Q: What does r²SCAN-D4//ωB97X-D3(BJ) give for the precomplex for the vapor-phase addition of HN(CH3)2 to cyclic OSiH2OSiH2OSiH2 forming CH3N(CH3)SiH2OSiH2OSiH2OH (singlet; second reactant: a molecular model of a siloxane ring of three Si; surface modeled: silica) (remark: not checked against measurements)?
A: The enthalpy at 298 K relative to the separated reactants is -33.9 kJ/mol.

Q: What does r²SCAN+rVV10 give for the reaction CH3* + H* → CH4(g) (recombinative desorption) at two neighbouring top atoms (Si-CH3 and Si-H) on otherwise H-passivated Si(111) surface (1.15 nm² cell)?
A: The C-H distance at the transition state (a bond that the reaction forms) is 1.34 Å, the Si-C distance at the transition state (a bond that the reaction breaks) is 2.14 Å, the Si-H distance at the transition state (a bond that the reaction breaks) is 2.02 Å and the lower bound on the transition state's imaginary frequency is 1170 cm-1.

Task: estimate the HSE06 ΔSCF on r²SCAN+rVV10 geometries result for a C atom (in C6H18HfN3O3; bonded to 2 H, N and O) of the adsorbed product of the step O-Hf(NMe2)3* + O3 → O-Hf(NMe2)2(NMeCH2-OOOH)* (earlier: Hf(NMe2)4 binds at O-H and loses NMe2 as HNMe2) on hydroxylated monoclinic HfO2(-111), with 2.3 terminal OH and 2.3 bridging OH per nm² (coverage 0.76 per nm²) (remark: its lab check passed, but had no case like this; the product may have lower forms).
Answer: core-level C 1s binding energy (from the vacuum level of the adsorbate-free surface, calibrated to one measured line) 291.88 eV

Task: estimate the ωB97M-V//PBE0-D3(BJ) result for gaseous Mo(CH2CHCH2)4.
Answer: ground-state spin multiplicity 1

Q: What does ωB97M-V//r²SCAN+rVV10 give for H2S adsorbed on β-Si3N4(0001) with 6.0 OH and 6.0 NH per nm² (coverage 0.67 per nm², intact) (remark: not checked against measurements; the surface is metastable, as it has a lower form)?
A: The adsorption energy (negative if bound) is -0.32 eV.

Q: What does HSE06 on r²SCAN+rVV10 geometries give for vacancy-compensated, anion-doped Pca2₁ Hf0.5Zr0.5O2 with N on 9.38% of anion sites and 4.69% of O sites empty (stress-free, one quasi-random Hf16Zr16O55N6 cell) (remark: not checked against measurements; a more distorted form of the stress-free polar phase is lower)?
A: The theoretical band gap (counting any defect levels) is 4.43 eV.

Task: estimate the scalar-relativistic CCSD(T) result for an isolated system of one neutral carbon atom and one neutral tin atom (lowest electronic state found, relative to the separate atoms) (remark: not checked against measurements).
Answer: interaction energy (1 Å apart) 49.15 eV, interaction energy (1.1 Å apart) 30.68 eV, interaction energy (1.2 Å apart) 18.54 eV, interaction energy (1.3 Å apart) 10.44 eV, interaction energy (1.4 Å apart) 5.099 eV and interaction energy (1.5 Å apart) 1.675 eV

Q: What does DFT-r2SCAN give for Zn at the symmetric [1-100] tilt grain boundary with (11-24) boundary plane in hcp Ru (substituting for Ru 2.6 Å from the boundary plane, one solute atom per 0.65 nm²) (remark: this method missed its lab check)?
A: The segregation energy from a substitutional site in bulk Ru (negative if bound) is 0.00 eV.

Task: estimate the rev-vdW-DF2//r²SCAN+rVV10 result for the etch reaction ZnF2(s) + HI(g) → ZnFI(g) + HF(g) of crystalline ZnF2 (P42/mnm) (remark: only r2SCAN+rVV10 has a lab check's verdict).
Answer: overall reaction energy per atom removed 1.30 eV

Task: estimate the r²SCAN + Boltzmann transport result for P21/m AuAl(010) with one adsorbed Cl atom per cell (160 Å² surface cell, cell with β = 92°) (remark: this method missed its lab check on pure metals; a wider cell would probably scatter more).
Answer: diffuseness 1 - p of electron scattering (share of drift momentum lost, 0 if specular) 0.288, added resistivity times thickness per surface of a thick film (averaged over current directions) 5.89 μΩ cm nm, added resistivity times thickness per surface of a thick film (current along [100]) 8.12 μΩ cm nm, added resistivity times thickness per surface of a thick film (current perpendicular to [100]) 3.66 μΩ cm nm, diffuse-scattering cross-section per defect 8.8 Å² and rise in resistivity times thickness over the clean surface's, scaled to one defect per nm² 1.79 μΩ cm nm

Task: estimate the transition-state theory on r²SCAN+rVV10 result for tetraisopropoxohafnium adsorbed on a full inhibitor layer of (dimethylamino)trimethylsilane (bound by SiMe3(NMe2) + H* → SiC3H9* + C2H7N; 2.8 per nm²), less one molecule per cell, on amorphous SiO2 with 4.1 OH per nm² (1.45 nm² cell) (remark: not checked against measurements; crowded by its periodic images; one patch of a glass that a learned potential made; the slab has a lower form; with estimated vibrations).
Answer: Arrhenius activation energy of molecular desorption (250 °C) 0.78 eV, log10 of the prefactor of molecular desorption in s⁻¹ (250 °C) 19.9, log10 of the rate constant of molecular desorption in s⁻¹ (150 °C) 10.6 and log10 of the rate constant of molecular desorption in s⁻¹ (250 °C) 12.4

Task: estimate the harmonic transition-state theory on optB88-vdW//rev-vdW-DF2 result for the reaction MoHCp(CO)3* → MoCp(CO)3* + H* on Mo(110) (remark: the same calculation in rev-vdW-DF2 missed its lab check on barriers; it probably has a faster way to split).
Answer: log10 of the forward rate constant in s⁻¹ (200 °C) 13.0, log10 of the forward rate constant in s⁻¹ (300 °C) 13.1, log10 of the forward rate constant in s⁻¹ (400 °C) 13.1, log10 of the backward rate constant in s⁻¹ (300 °C, per site at unit coverages) 3.8 and log10 of the reaction probability per collision from the gas (300 °C) 0.0

Task: estimate the r²SCAN+rVV10 result for one N2 molecule in amorphous silicon oxycarbide with 9% C and no H (modelled as Si42C10O64) (at one cell's lowest site, centred 3.27 Å from the nearest atom of the undisturbed glass, closest contact N to O 3.07 Å, at rest) (remark: the glass is a bond-switching model; for the intact gas, which may also react with the glass).
Answer: harmonic wavenumber of the guest with the glass held still (highest mode) 2490 cm-1, harmonic wavenumber of the guest with the glass held still (2nd highest mode) 120 cm-1, harmonic wavenumber of the guest with the glass held still (3rd highest mode) 60 cm-1, harmonic wavenumber of the guest with the glass held still (4th highest mode) 40 cm-1 and harmonic wavenumber of the guest with the glass held still (5th highest mode) 40 cm-1

Q: What does DFT-HSE06 give for a Si vacancy near the interface of Si4O5N2 on Si(001) (5.0 Å into the Si from interface 2, at a site bonded to 4 Si) (remark: one site in one model)?
A: The net spin moment (charge state 0) is 0.00 μB and the shortest distance across the vacancy, Si-Si (charge state 0) is 2.60 Å.

Task: estimate the r²SCAN+rVV10 with PBEsol's Born charges and ε∞ result for rutile-structured TiO2 with 2 boron substituted for titanium and 1 missing oxygen atom per 16 formula units (lowest arrangement found, stress-free, space group P1, the ideal rutile cell's axes a ≤ b, single domain at 0 K and fixed strain) (remark: this method missed its lab check; the cell is polar, so this may be a frozen ferroelectric's response; undoped rutile TiO2 comes out much too soft).
Answer: mean static permittivity 79.1, static permittivity along a 72.5, static permittivity along b 81.7 and static permittivity along c 82.9

Q: What does DFT-HSE06 give for an O vacancy with 2 neighboring O replaced by 2 N, near the a-Al2O3/a-In3GaZn2O8 interface (0.4 Å into the amorphous In3GaZn2O8 from interface 1) (remark: one site in one model; the glass itself may hold the carrier; includes a wider rearrangement of the stack; an unsure charge correction; this method missed its lab check)?
A: The transition level above valence band of amorphous In3GaZn2O8 (+4/+1) is 1.76 eV.

Task: estimate the PBE0-D3(BJ)/SMD//B3LYP-D4 result for the cleavage of the Si–N bond of the silicon nitride cluster model SiF3-N(SiH3)2 by H3PO4 in aqueous solution (3 further explicit waters, etchant at 1 mol/L, associative path) (remark: this method missed its lab check; the change with temperature is unreliable; ωB97M-V's Si-N barriers are far below those from measured etch rates).
Answer: log10 of the Eyring rate per bond in s⁻¹ (80 °C, 1 mol/L of etchant) 5.4 and log10 of the Eyring rate per bond in s⁻¹ (160 °C, 1 mol/L of etchant) 4.7

Q: What does r²SCAN+rVV10 give for tetragonal (P42/nmc) HfO2 with Sn on 18.8% of the cation sites (stress-free, one quasi-random Hf26Sn6O64 cell) (remark: not checked against measurements; the tetragonal cell is distorted, and is tetragonal only on average)?
A: The mean optical permittivity is 4.65.

Task: estimate the DFT-r2SCAN result for Pca2₁ HfO2 with 3.12% Mg on cation sites, compensated by vacancies on 1.56% of O sites ((111) film at 0% biaxial strain, one quasi-random Hf31MgO63 cell) (remark: not checked against measurements).
Answer: mean static permittivity (at fixed strain) 21.5, static permittivity normal to the film (at fixed strain) 21.7, mean optical permittivity 4.63, static permittivity along the long axis a (at fixed strain) 19.0, static permittivity along b (at fixed strain) 23.1 and static permittivity along the polar axis c (at fixed strain) 22.4

Task: estimate the ωB97M-V//ωB97X-D3(BJ) result for the gas-phase dissociative ionization e⁻ + WFCl4 → WFCl3⁺ + Cl + 2 e⁻ (remark: not checked against measurements).
Answer: thermochemical threshold energy at 0 K 11.27 eV

Q: What does optB88-vdW//r²SCAN+rVV10 give for the reaction O-H* + HfCl4 → O-HfCl3* + HCl at a full inhibitor layer of bis(dimethylamino)dimethylsilane (bound by SiMe2(NMe2)2 + H* → SiC4H12N* + C2H7N; 3.1 per nm²), less one molecule per cell, on amorphous Ta2O5 with 4.7 OH/nm² (1.27 nm² cell) (remark: not checked against measurements; one patch of a glass that a learned potential made; other bonds change too; the slab has a lower form)?
A: The transition-state energy (relative to the separated reactants) is -0.43 eV, the shift of the transition-state energy by the inhibitor (inhibited less uninhibited surface, each at its best site) is 0.90 eV and the reaction energy (from the separated reactants to the separated products) is -0.32 eV.

Task: estimate the optB86b-vdW result for a bilayer of α-In2Se3 (fourfold side down) in AbBcA BaAcB stacking (sites lettered from the bottom, anions in capitals) (remark: not checked against measurements; rough, as the gap is nearly or fully closed; a layer's own planes slip at some shifts, so it may keep its form only by symmetry; sensitive to the choice of valence shells).
Answer: interlayer spacing between the facing atomic planes 2.982 Å

Task: estimate the DFT-PBEsol result for ZrO2 + 3.12 at.% Lu + 3.12 at.% Ta (cation basis), orthorhombic Pbca, antipolar (stress-free, one quasi-random Zr30LuTaO64 cell) (remark: not checked against measurements).
Answer: shortest edge of the pseudocubic cell 5.022 Å, middle edge of the pseudocubic cell 5.072 Å and longest edge of the pseudocubic cell 5.247 Å

Q: What does DD-r²SCAN give for N on the O site in B4 ZnO (net spin 2 μB at charge +1 and 1 μB at charge 0) (remark: one charge is never the lowest (negative U); such values missed their lab check)?
A: The vertical emission energy if radiative (electron capture at charge +1) is 1.50 eV, the vertical photoionization energy (electron release from charge 0) is 3.20 eV, the vertical emission energy if radiative (hole capture at charge 0) is 0.15 eV and the vertical photoionization energy (hole release from charge +1) is 1.85 eV.

Q: What does RPBE give for BaCu2Ga (R-3m)?
A: The lattice constant a (hexagonal axes) is 4.387 Å and the lattice constant c (hexagonal axes) is 17.312 Å.

Q: What does r²SCAN+rVV10 give for polar orthorhombic (Pca21) Hf0.5Zr0.5O2 with La on 6.25% of the cation sites and compensating vacancies on 1.56% of the O sites (clamped to the polar phase's (001) plane at -2% biaxial strain, in its own lowest orientation, one quasi-random Hf15Zr15La2O63 cell)?
A: The effective coordination number of La is 6.5, the mean bond length of La is 2.393 Å, the effective coordination number of Hf is 6.7, the mean bond length of Hf is 2.130 Å, the effective coordination number of Zr is 6.5 and the mean bond length of Zr is 2.139 Å.

Q: What does PBEsol with a finer k-mesh on r²SCAN+rVV10 geometries give for a shorted capacitor of tetragonal (P4mm) PbTiO3 (001) between TiN(001) electrodes (17 cation planes thick, ending in TiO2, rock-salt TiN strained to fit the film, abrupt single-domain model) (remark: the same calculation in HSE06 missed its lab check; the electrode is strained by up to 8.1%; sensitive to the k-mesh; carriers spilled into the film in r2SCAN+rVV10, so barriers and fields reflect a pinned band edge, not the interface)?
A: The electron barrier (interface that the polarization points away from) is 0.12 eV, the electron barrier (interface that the polarization points toward) is -0.58 eV, the hole barrier (interface that the polarization points away from) is 1.48 eV and the hole barrier (interface that the polarization points toward) is 2.17 eV.

Task: estimate the transition-state theory with Eckart tunneling on ωB97M-V//ωB97X-D3(BJ) result for the gas-phase reaction SiCl3(CH2CH2CH3) + Si(NH2)3 → SiCl2(CH2CH2CH3) + SiCl(NH2)3 (second reactant: a molecular model of a K centre, which is a threefold Si with an unpaired electron; surface modeled: silicon nitride) (remark: not checked against measurements).
Answer: log10 of the rate constant in cm³ molecule⁻¹ s⁻¹ (100 °C, high-pressure limit) -21.3, log10 of the rate constant in cm³ molecule⁻¹ s⁻¹ (200 °C, high-pressure limit) -20.1, log10 of the rate constant in cm³ molecule⁻¹ s⁻¹ (300 °C, high-pressure limit) -19.3 and log10 of the rate constant in cm³ molecule⁻¹ s⁻¹ (400 °C, high-pressure limit) -18.7

Task: estimate the transition-state theory on r²SCAN+rVV10 with RPBE's prefactor result for a single Ta adatom at an A step (with a square microfacet) of Co(0001) (remark: this method missed its lab check on barriers).
Answer: rate per path of hopping on the terrace (25 °C) 1.1e+08 s⁻¹, rate per path of hopping on the terrace (100 °C) 8.1e+08 s⁻¹, rate per path of hopping on the terrace (250 °C) 7.6e+09 s⁻¹ and rate per path of hopping on the terrace (400 °C) 2.6e+10 s⁻¹

Task: estimate the DD-RSH-CAM result for In on the Ba site in tetragonal perovskite BaTiO3 (remark: the perfect host is probably unstable at 0 K).
Answer: distance from the In atom to its nearest neighbour, O (charge +1) 2.12 Å, displacement of the In atom from the lattice site (charge +1) 0.89 Å, distance from the In atom to its nearest neighbour, O (charge 0) 2.24 Å, displacement of the In atom from the lattice site (charge 0) 0.69 Å, distance from the In atom to its nearest neighbour, O (charge -1) 2.64 Å and displacement of the In atom from the lattice site (charge -1) 0.20 Å

Q: What does transition-state theory on PBE0-D3(BJ) give for the gas-phase reaction TaF4(NHtBu) → TaF4(NH2) + Me2C=CH2 (remark: not checked against measurements)?
A: The log10 of the high-pressure rate constant in s⁻¹ (200 °C) is -10.8, the log10 of the high-pressure rate constant in s⁻¹ (300 °C) is -6.3 and the log10 of the high-pressure rate constant in s⁻¹ (400 °C) is -3.2.

Task: estimate the rev-vdW-DF2 result for CH3 adsorbed on Al-terminated RuAl(100) precovered with 16.7 O per nm² (1.07 nm² cell) (remark: the surface itself rearranges; the layer rearranges into a lower form than its reference; an adsorbed state may be short-lived; the layer has a lower arrangement that the search missed).
Answer: shortest bond from adsorbate C to surface Al 2.04 Å and longest C-H bond length within the adsorbate 1.12 Å